An O atom (neighbours Ga at 1.88 Å (which has 4 O), Ga at 1.91 Å (4 O), Zn at 2.05 Å (4 O), Zn at 2.23 Å (4 O); 2.73 Å from the defect) at an O vacancy holding two H (charge 0; as two H on metals; the missing O was bonded to 2 Ga and 1 Zn; nearest metals Ga at 1.9 Å, Zn at 2.1 Å, Ga at 2.5 Å, Ga at 3.1 Å and Zn at 3.4 Å) in InGaZnO4 in the amorphous phase was studied in r2SCAN ΔSCF (remark: not checked against measurements; a learned potential made the glass), where its core-level O 1s binding-energy shift (relative to its element's mean in the defect-free film) equals 1.21 eV.
A V_O-V_O pair in rutile germanium oxide (charge +2, atom: O with 3 Ge at 1.76 to 1.87 Å, 3.9 Å from the defect) was studied in PBEsol ΔSCF on r2SCAN geometries (remark: such values missed their lab check), where its core-level O 1s binding-energy shift (relative to the perfect crystal) equals 1.11 eV.
Within HSE06 ΔSCF, the mean line of the regular O atoms inside the amorphous Al2O3 in a stack of a-Al2O3/β-Ga2O3(-201) (remark: one small model of the interface; the glass has partly ordered; includes this model's interface dipole) is found to have a core-level O 1s binding-energy shift (relative to the mean line inside the β-Ga2O3) of 0.06 eV.
An O atom (bonded to 4 Hf at 2.12 to 2.63 Å; 2.6 Å from the defect's centre; 2.6 Å into the monoclinic HfO2 from the interface) at an O vacancy (charge -1; spin moment 1 μB; 1.5 Å into the monoclinic HfO2 from the interface) in a stack of monoclinic-phase (001) HfO2 on top of a-SiO2 was studied in r2SCAN ΔSCF on HSE06 geometries (remark: atoms' shifts narrowly missed their lab check; one small model of the interface; the mean of any spin-split line), where its core-level O 1s binding-energy shift (relative to the mean line inside the monoclinic HfO2 without the defect) equals -0.07 eV.
An O atom (neighbours Ga at 1.83 Å (which has 4 O), Ga at 1.85 Å (3 O); 2.67 Å from the defect) at interstitial H (charge -1; as H on metal; nearest metals Ga at 1.5 Å, Ga at 2.7 Å, In at 2.8 Å, Ga at 3.0 Å and Ga at 3.0 Å) in amorphous InGaZnO_x (In/Ga/Zn molar ratio 1/2/1) was studied in HSE06 ΔSCF on r2SCAN geometries (remark: not checked against measurements; a learned potential made the glass; usually not the lowest form at this charge; includes a lasting rearrangement of the glass; without the cell's charged background, about 0.2 eV higher per unit of positive charge), where its core-level O 1s binding-energy shift (relative to its element's mean in the defect-free film) equals -0.72 eV.
Within PBEsol ΔSCF on r2SCAN+rVV10 geometries, an O atom (in C4H9AlO; bonded to C and Al; accepting an H bond from O) of the adsorbed product of the step O-AlMe(OiPr)* + H → O-Al(OiPr)(CH2)* + H2 (earlier: AlMe2(OiPr) monomer binds at O-H and loses Me as CH4) on α-cristobalite SiO2(101) with 4.9 Q³ silanols/nm² (coverage 0.61 per nm²) (remark: not checked against measurements; the product may have lower forms) is found to have a core-level O 1s binding-energy shift (relative to O bonded to C and Al in gaseous AlMe2(OiPr)) of -0.01 eV.
An O atom (neighbours Zn at 1.84 Å (which has 4 O), In at 2.10 Å (5 O), In at 2.13 Å (5 O); 3.04 Å from the defect) at an O vacancy holding one H (charge +1; as H on metal; the missing O was bonded to 2 In and 2 Zn; nearest metals Zn at 1.9 Å, In at 2.1 Å, In at 2.9 Å, Zn at 3.1 Å and Ga at 3.1 Å) in amorphous In-Ga-Zn oxide (In:Ga:Zn = 3:1:2) was studied in HSE06 ΔSCF on r2SCAN geometries (remark: not checked against measurements; a learned potential made the glass; without the cell's charged background, about 0.2 eV higher per unit of positive charge), where its core-level O 1s binding-energy shift (relative to its element's mean in the defect-free film) equals -0.65 eV.
An O atom (neighbours Ga at 1.86 Å (which has 4 O), Ga at 1.87 Å (4 O), In at 2.17 Å (6 O)) in amorphous InGaZnO_x (In/Ga/Zn molar ratio 2/2/1) (defect-free, quenched sample 8) was studied in HSE06 ΔSCF on r2SCAN geometries (remark: not checked against measurements; a learned potential made the glass), where its core-level O 1s binding-energy shift (relative to its element's mean in the defect-free film) equals 0.71 eV.